Calculations on Ag3Mg5 (Im-3m) with r²SCAN yield a shear modulus of 31 GPa and a Young's modulus of 79 GPa.